DFT results

[HSE06] IrB2 [Pmmn], (100) surface, 6.3 Å film (remark: doubtful: it includes the strain energy of another functional's geometry): surface energy = 1.9 J/m2
[PET-OMat-S (machine-learned potential)] ordered Sr0.5Ca0.5Si2 [P-3m1, trigonal], (11-20) surface, 7.8-Å-thick slab: surface energy = 0.7 J/m2
[EAM (force field)] Au3Ag4 [Immm, orthorhombic], (010) surface, 6.1-Å-thick slab: surface energy = 1.0 J/m2
[HSE06] Ta5Cu [C2/m, monoclinic], (110) surface, 6.4-Å-thick slab (remark: doubtful: it includes the strain energy of another functional's geometry): surface energy = 2.8 J/m2
[r2SCAN+SOC] LaPt2Ge [Pnma], (110) surface, 7.7 Å film (remark: doubtful: it includes the strain energy of another functional's geometry): surface energy = 1.1 J/m2
[SOGGA] PbClBr [Pnma], (110) surface, 5.9 Å film (remark: doubtful: it includes the strain energy of another functional's geometry): surface energy = 0.1 J/m2
[PBEsol] PbCdSn2Te4 [C2/m, monoclinic], (010) surface, 6.6-Å-thick slab: surface energy = 0.4 J/m2
[PBEsol] TiPt2Al4 [R-3m], (10-11) surface, 10.9 Å film: surface energy = 1.9 J/m2